diamond cubic elemental silicon, pair made of substitutional indium and substitutional gallium (In_Si–Ga_Si), charge-state-specific ground-state geometry / HSE06 (remark: the pair may not be bound; a charge isn't stable at this strain) / defect level (-1/-2) above Ev with -2% biaxial strain in the (001) plane, in the energetically preferred orientation 1.022 eV / defect level (-1/-2) above Ev with +2% biaxial strain in the (001) plane, in the energetically preferred orientation 0.957 eV / (-1/-2) charge transition level above the VBM at -1% strain under uniaxial stress along [110], most favorable defect orientation 1.060 eV / (-1/-2) charge transition level above the VBM at +1% strain under uniaxial stress along [110], most favorable defect orientation 1.091 eV